Simulation summary

r2SCAN on HSE06 geometries run on m-HfO2, Cu on the Hf site (CuHf), charge 0, spin 1/2, about C1 symmetry, nucleus: Cu with 4 O at 1.81 to 1.89 Å, part of the defect, 3.06 Å from the atom with the most spin (remark: transition-metal guests' couplings missed their lab check; a lower, rearranged state exists) finished: A_iso(⁶³Cu) = -2.76 MHz, ⁶³Cu anisotropic hyperfine constant b (A∥ = a + 2b) = 2.25 MHz
PBEsol on HSE06 geometries run on anatase TiO2 in I4_1/amd, Cu on the Ti site (CuTi), charge +1, spin 2, about Cs symmetry, nucleus: Cu with 6 O at 1.94 to 2.04 Å, part of the defect and with the most spin (remark: transition-metal guests' couplings missed their lab check; a lower, rearranged state exists; much of the isotropic part may be the PAW potential's error; the orbital term is left out, and may be large) finished: A_iso(⁶³Cu) = -107 MHz
HSE06 run on C in Fd-3m, Cu on a lattice site (CuC), charge 0, spin 3/2, about Td symmetry, nucleus: Cu with 4 C at 1.79 Å, part of the defect and with the most spin (remark: transition-metal guests' couplings missed their lab check; much of the isotropic part may be the PAW potential's error; the orbital term is left out, and may be large) finished: A_iso(⁶³Cu) = -164 MHz
HSE06 run on Si, Cu on a lattice site (CuSi), charge -2, spin 1/2, about Cs symmetry, nucleus: Cu with 4 Si at 2.27 to 2.31 Å, part of the defect, 2.31 Å from the atom with the most spin (remark: transition-metal guests' couplings missed their lab check; much of the isotropic part may be the PAW potential's error; the orbital term is left out, and may be large) finished: A_iso(⁶³Cu) = -41.6 MHz
PBEsol on HSE06 geometries run on α-Al2O3 in R-3c, Cu interstitial (Cu_i), charge 0, spin 1/2, about C1 symmetry, nucleus: Cu with 6 O at 2.01 to 2.35 Å and 2 Al at 2.12 to 2.28 Å, part of the defect, 2.12 Å from the atom with the most spin (remark: transition-metal guests' couplings missed their lab check; this charge is never the stable one) finished: A_iso(⁶³Cu) = 2476 MHz, ⁶³Cu anisotropic hyperfine constant b (A∥ = a + 2b) = 42.8 MHz
HSE06 run on α-quartz SiO2 in P3_221, Cu–B complex (Cu_i–B_Si), charge +1, spin 1/2, about C1 symmetry, nucleus: Cu with 3 O at 1.84 to 2.00 Å and 1 B at 2.53 Å, part of the defect and with the most spin (remark: transition-metal guests' couplings missed their lab check; much of the isotropic part may be the PAW potential's error; the orbital term is left out, and may be large) finished: A_iso(⁶³Cu) = 2.96 MHz
HSE06 run on ZnO, H–Cu complex (H_i–Cu_Zn), charge +1, spin 1/2, about Cs symmetry, nucleus: Cu with 3 O at 1.84 to 1.90 Å and 1 H at 1.99 Å, part of the defect and with the most spin (remark: transition-metal guests' couplings missed their lab check; much of the isotropic part may be the PAW potential's error; the orbital term is left out, and may be large) finished: A_iso(⁶³Cu) = -215 MHz
HSE06 run on GaN, Cu on the Ga site (CuGa), charge 0, spin 1, about Cs symmetry, nucleus: Cu with 4 N at 1.96 to 1.99 Å, part of the defect and with the most spin (remark: transition-metal guests' couplings missed their lab check; much of the isotropic part may be the PAW potential's error; the orbital term is left out, and may be large) finished: A_iso(⁶³Cu) = -244 MHz
DD-PBE0 on HSE06 geometries run on beta-Ga2O3 in C2/m, Cu on the Ga site (CuGa), charge 0, spin 1, on the Ga site with 6 O at a mean 2.00 Å, about Cs symmetry, nucleus: Cu with 6 O at 1.94 to 2.05 Å, part of the defect and with the most spin (remark: transition-metal guests' couplings missed their lab check; much of the isotropic part may be the PAW potential's error; the orbital term is left out, and may be large) finished: A_iso(⁶³Cu) = -299 MHz
HSE06 run on HfZrO4 in Pc, Cu on Hf's site, polar orthorhombic phase, Hf and Zr in alternate (001) planes, charge -2, spin 1/2, about C1 symmetry, nucleus: Cu with 5 O at 1.99 to 2.21 Å, part of the defect and with the most spin (remark: transition-metal guests' couplings missed their lab check; much of the isotropic part may be the PAW potential's error; the orbital term is left out, and may be large) finished: A_iso(⁶³Cu) = -287 MHz